Within PBEsol, MgCuNiAl in F-43m (on the lattice of MgPtNiAl) is found to have a net magnetization of 0.00 μB/atom.

Within TASK, CaV2O4 in Fd-3m, No. 227 is found to have a net magnetization of 0.57 μB/atom.